Calculated properties

Crystal; Symmetry; Theory; Result; experiment
Ti3Co2Ni4Sn3; P-3m1; DFT (r2SCAN); total magnetic moment per atom 0.0 μB per atom; -
TlCdClF2; P4mm; rev-vdW-DF2; mean atomic volume 23 Å^3/atom; -
K2TlLu3O6; C2/m; hybrid DFT (HSE06); total magnetic moment per atom 0.0 μB per atom; -
orthorhombic Li₃Rh₅Ir₄; Imm2; DFT (PBE); total magnetic moment per atom 0.0 μB per atom; -
orthorhombic SrCuO₂; -; DFT (r2SCAN); "volumetric mass density 5.34 g/cm³; E_hull (compound itself excluded from the hull) -10 meV/atom; cohesive energy 4.78 eV per atom"; density 5.32 g/cm³ (single crystal, X-ray density)
cubic Gd₄As₃Te; Pm-3m; DFT (r2SCAN); bulk modulus B 75 GPa; -
hexagonal AgCl₃; P-6m2; DFT (PBE); mean atomic volume 35 Å^3/atom; -
W2MnB2; P4/mbm; DFT (r2SCAN); "maximum on-site magnetic moment 2.42 Bohr magnetons; spontaneous magnetization 0.00 T; Fermi-level spin polarization magnitude 0.0 %; energy advantage of parallel spin alignment over the best alternative arrangement -36 meV per magnetic atom"; -
cubic W₆OsGa; Pm-3; DFT (r2SCAN); mean atomic volume 16 Å^3/atom; -
orthorhombic MnTiO₄; Pmn2₁; r2SCAN+U; ΔHf -2.6 eV per atom; -
CdZnS2; I-42d; DFT (r2SCAN); "negative of the reaction energy for O₂ uptake 3.81 eV per molecule; relative mass taken up as O₂ in the first step 26.5 %"; -
LaPt2O4; I41/a; DFT (PBEsol); "volumetric mass density 10.91 g/cm³; N(EF) 0.64 per eV per atom"; -